| formula | case | functional | remark | result |
|---|---|---|---|---|
| a-InZnO (In:Zn = 1:2) | Zn atom (with a share of the trapped electrons; neighbours O at 1.90 and 2.05 Å; nearest metal Zn at 2.39 Å; 1.72 Å from the defect) at an O vacancy (charge 0; the missing O was bonded to 1 In and 3 Zn; nearest metals Zn at 1.7 Å, Zn at 1.8 Å, In at 2.2 Å, Zn at 2.7 Å and In at 3.0 Å) | r²SCAN | such values missed their lab check; a learned potential made the glass; it may ionize in a larger cell; includes a lasting rearrangement of the glass | QCC C_Q for Zn-67 38.7 MHz; η (EFG) 0.82 |
| a-GaZnO (Ga:Zn = 1:2) | Zn atom (bonded to 4 O; 3.53 Å from the defect) at an O vacancy (charge +2; the missing O was bonded to 1 Ga and 3 Zn; nearest metals Ga at 2.1 Å, Zn at 2.4 Å, Zn at 2.4 Å, Zn at 2.6 Å and Zn at 3.3 Å) | LAK on r2SCAN geometries | such values missed their lab check; a learned potential made the glass; includes a lasting rearrangement of the glass | QCC C_Q for Zn-67 25.5 MHz |
| a-GaZnO (Ga:Zn = 1:5) | Zn atom (bonded to 4 O; 3.19 Å from the defect) at an O vacancy (charge +2; the missing O was bonded to 5 Zn; nearest metals Zn at 2.3 Å, Zn at 2.3 Å, Zn at 2.4 Å, Zn at 2.6 Å and Zn at 2.7 Å) | HSE06 on r2SCAN geometries | such values missed their lab check; a learned potential made the glass; includes a lasting rearrangement of the glass | QCC C_Q for Zn-67 31.3 MHz |
| amorphous oxide with a metal composition of In:Ga:Zn = 2:1:3 | Zn atom (bonded to 4 O; 3.64 Å from the defect) at an O vacancy (charge 0; the missing O was bonded to 2 In and 1 Zn; nearest metals In at 1.7 Å, In at 2.2 Å, Zn at 2.4 Å, In at 3.0 Å and In at 3.1 Å) | HSE06 on r2SCAN geometries | such values missed their lab check; a learned potential made the glass | QCC C_Q for Zn-67 13.2 MHz |
| amorphous oxide with a metal composition of In:Ga:Zn = 1:3:6 | Zn atom (bonded to 4 O; 3.28 Å from the defect) at an O vacancy holding one H (charge +1; as H on metal; the missing O was bonded to 1 Ga and 3 Zn; nearest metals Zn at 1.8 Å, Zn at 1.8 Å, Zn at 2.7 Å, Zn at 2.9 Å and Ga at 2.9 Å) | HSE06 on r2SCAN geometries | such values missed their lab check; a learned potential made the glass; includes a lasting rearrangement of the glass | QCC C_Q for Zn-67 16.0 MHz |
| amorphous Ga-Zn oxide (Ga:Zn = 1:1) | Zn atom (bonded to 4 O at 1.90 to 2.04 Å) (the higher in coupling of 2 such), defect-free, quenched sample 8 | r²SCAN | such values missed their lab check; a learned potential made the glass; the sign means little, as η is near 1 | QCC C_Q for Zn-67 20.9 MHz; η (EFG) 0.96 |
| a-InZnO (In:Zn = 1:5) | Zn atom (bonded to 5 O at 1.95 to 2.21 Å), melt-quench model no. 6, without defects | r²SCAN | such values missed their lab check; a learned potential made the glass; the sign means little, as η is near 1 | QCC C_Q for Zn-67 9.0 MHz; η (EFG) 0.97 |